First-principles data

1. amorphous InGaZnO4 of low density (5.24 g/cm³), O atom (bonded to 2 Ga and 1 Zn at 1.83 to 1.93 Å), defect-free, quenched sample 3: r²SCAN with semicore states (remark: such values missed their lab check; a learned potential made the glass) ¹⁷O quadrupole coupling constant (C_Q) 4.15 MHz
2. amorphous In-Ga-Zn oxide (In:Ga:Zn = 2:1:1), O atom (bonded to 2 Ga and 2 Zn at 1.85 to 2.12 Å), defect-free, quenched sample 7: r²SCAN (remark: such values missed their lab check; a learned potential made the glass) ¹⁷O quadrupole coupling constant (C_Q) -3.18 MHz, EFG tensor asymmetry 0.69
3. amorphous 3:2:1 indium-gallium-zinc oxide, O atom (neighbours Ga at 1.80 Å (which has 4 O), In at 2.13 Å (6 O), In at 2.23 Å (5 O), Zn at 2.36 Å (4 O); 2.6 Å from the defect) at an O vacancy holding two H (charge 0; as two H on metals; the missing O was bonded to 2 In and 1 Zn; nearest metals In at 2.0 Å, Zn at 2.3 Å, In at 2.4 Å, Ga at 2.8 Å and Ga at 3.4 Å): HSE06 on r²SCAN geometries (remark: such values missed their lab check; a learned potential made the glass) ¹⁷O quadrupole coupling constant (C_Q) -3.68 MHz, EFG tensor asymmetry 0.74
4. amorphous 1:1:4 indium-gallium-zinc oxide, O atom (bonded to 1 In, 1 Ga and 2 Zn; 2.86 Å from the defect) at an O vacancy (charge 0; the missing O was bonded to 1 In, 1 Ga and 1 Zn; nearest metals In at 1.1 Å, Zn at 1.8 Å, Ga at 2.9 Å, Zn at 3.1 Å and Zn at 3.3 Å): r²SCAN (remark: such values missed their lab check; a learned potential made the glass) ¹⁷O quadrupole coupling constant (C_Q) -3.09 MHz, EFG tensor asymmetry 0.71
5. amorphous In-Ga-Zn oxide (In:Ga:Zn = 1:1:2), O atom (bonded to 2 Ga and 1 Zn; 3.53 Å from the defect) at an O vacancy (charge +2; the missing O was bonded to 1 In and 2 Ga; nearest metals In at 2.2 Å, Ga at 3.0 Å, Ga at 3.0 Å, Zn at 3.1 Å and Ga at 3.4 Å): LAK on r²SCAN geometries (remark: such values missed their lab check; a learned potential made the glass) ¹⁷O quadrupole coupling constant (C_Q) 4.34 MHz
6. a-InGaO (In:Ga = 3:1), O atom (bonded to 3 In and 1 Ga; 3.26 Å from the defect) at an O vacancy (charge 0; the missing O was bonded to 2 In and 1 Ga; nearest metals Ga at 1.6 Å, In at 2.2 Å, In at 2.6 Å, Ga at 3.0 Å and In at 3.6 Å): HSE06 on r²SCAN geometries (remark: such values missed their lab check; a learned potential made the glass) ¹⁷O quadrupole coupling constant (C_Q) 4.72 MHz
7. a-GaZnO (Ga:Zn = 1:5), O atom (bonded to 4 Zn; 2.76 Å from the defect) at an O vacancy holding two H (charge 0; as two H on metals; the missing O was bonded to 2 Ga and 1 Zn; nearest metals Ga at 1.7 Å, Zn at 1.9 Å, Ga at 2.9 Å, Zn at 3.4 Å and Zn at 3.6 Å): LAK on r²SCAN geometries (remark: such values missed their lab check; a learned potential made the glass; includes a lasting rearrangement of the glass) ¹⁷O quadrupole coupling constant (C_Q) 2.57 MHz
8. amorphous 2:2:1 indium-gallium-zinc oxide, O atom (bonded to 2 In and 2 Zn; 2.95 Å from the defect) at interstitial H (charge +1; as a hydroxyl; nearest metals Zn at 2.5 Å, Zn at 2.6 Å, Ga at 2.7 Å, In at 2.7 Å and In at 2.9 Å): r²SCAN (remark: such values missed their lab check; a learned potential made the glass) ¹⁷O quadrupole coupling constant (C_Q) -2.92 MHz, EFG tensor asymmetry 0.83
9. amorphous In-Ga-Zn oxide (In:Ga:Zn = 1:3:2), O atom (bonded to 2 Ga and 1 Zn; 3.31 Å from the defect) at an O vacancy holding two H (charge +2; as one H on metal and a hydroxyl; the missing O was bonded to 1 Ga and 3 Zn; nearest metals Ga at 1.7 Å, Zn at 2.1 Å, Zn at 2.2 Å, Zn at 2.7 Å and Ga at 3.0 Å): HSE06 on r²SCAN geometries (remark: such values missed their lab check; a learned potential made the glass; includes a lasting rearrangement of the glass) ¹⁷O quadrupole coupling constant (C_Q) 6.27 MHz
10. amorphous 3:1:2 indium-gallium-zinc oxide, O atom (bonded to 2 In and 1 Ga at 1.82 to 2.18 Å), defect-free, quenched sample 5: r²SCAN with semicore states (remark: such values missed their lab check; a learned potential made the glass) ¹⁷O quadrupole coupling constant (C_Q) 5.20 MHz
11. amorphous 4:2:3 indium-gallium-zinc oxide, O atom (bonded to 1 In and 2 Zn at 1.86 to 2.02 Å), defect-free, quenched sample 4: r²SCAN (remark: such values missed their lab check; a learned potential made the glass) ¹⁷O quadrupole coupling constant (C_Q) 5.04 MHz, EFG tensor asymmetry 0.41
12. amorphous 1:2:1 indium-gallium-zinc oxide, O atom (neighbours Ga at 1.86 Å (which has 5 O), Zn at 1.91 Å (4 O), In at 2.06 Å (5 O); 2.53 Å from the defect) at an O vacancy (charge +2; the missing O was bonded to 1 In and 2 Ga; nearest metals In at 1.8 Å, Ga at 1.9 Å, Ga at 2.2 Å, Ga at 3.5 Å and Zn at 3.7 Å): r²SCAN (remark: such values missed their lab check; a learned potential made the glass; includes a lasting rearrangement of the glass) ¹⁷O quadrupole coupling constant (C_Q) 5.37 MHz, EFG tensor asymmetry 0.50